Crystal, Space group, System, Method, Remark, Principal ¹⁷O hyperfine value (smallest in size) [MHz], Principal ¹⁷O hyperfine value (middle in size) [MHz], Principal ¹⁷O hyperfine value (largest in size) [MHz], Core-polarization part of the isotropic ¹⁷O hyperfine coupling [MHz]
HfO2, Pca21, "Sr on Hf's site next to Sr on Hf's site, charge 0, spin 1, about C1 symmetry, nucleus: O with 2 Hf at 2.02 to 2.07 Å, 1 O at 2.23 Å and 1 Sr at 2.57 Å, 3.14 Å from the atom with the most spin", HSE06, the electron may be partly the host's own, 14.6, 15.2, -107, 34.9
alpha-aluminium oxide, -, "Cr substitutional on Al, charge +2, spin 1/2, about C1 symmetry, nucleus: O with 1 Cr at 1.82 Å and 3 Al at 1.92 to 2.07 Å, 1.82 Å from the atom with the most spin", HSE06, -, 7.90, 14.2, -23.2, 3.03
MgO, Fm-3m, "Ga on Mg's site next to interstitial H, charge -1, spin 1/2, about C3v symmetry, nucleus: O with 5 Mg at 1.94 to 2.24 Å and 1 H at 2.08 Å, 2.29 Å from the atom with the most spin, mean of 3 alike", HSE06, this charge is never the stable one, -7.70, -7.95, -23.6, 3.48
HfSiO4, I41/amd, "P on Si's site next to Si on Hf's site, charge 0, spin 1/2, about C1 symmetry, nucleus: O with 2 Si at 1.66 to 1.77 Å and 1 Hf at 2.29 Å, 1.77 Å from the atom with the most spin", HSE06, -, -74.0, -74.6, -99.3, 5.26
HZO, Pc, "Y substitutional on Zr paired with an Y substitutional on Zr, polar orthorhombic phase, Hf and Zr in alternate (001) planes, charge -1, spin 1/2, about C1 symmetry, nucleus: O with 2 Hf at 2.09 to 2.12 Å and 1 Zr at 2.22 Å, 2.71 Å from the atom with the most spin", HSE06, this charge is never the stable one, 0.41, 0.68, -26.5, 7.58
α-quartz silicon dioxide, P3221, "Hf substitutional on Si paired with a S substitutional on O, charge +3, spin 1/2, about C1 symmetry, nucleus: O with 1 Si at 1.66 Å and 1 Hf at 1.89 Å, 2.93 Å from the atom with the most spin", HSE06, -, -4.71, -4.76, -12.3, 1.73
monoclinic ZrO2, P21/c, "Si on Zr's site next to interstitial O, charge -1, spin 1/2, about C1 symmetry, nucleus: O with 1 O at 1.99 Å and 3 Zr at 2.16 to 2.17 Å, 1.99 Å from the atom with the most spin", HSE06, this charge is never the stable one, 11.0, 11.8, -220, 66.8
tetragonal strontium titanium oxide, -, "Ir substitutional on Ti, charge +2, spin 3/2, about C1 symmetry, nucleus: O with 1 Ir at 1.89 Å, 1 Ti at 2.12 Å and 2 Sr at 2.67 to 2.77 Å, 1.89 Å from the atom with the most spin, mean of 2 alike", HSE06, some of the distortion may be the host's own, 7.29, -11.6, -12.2, 9.84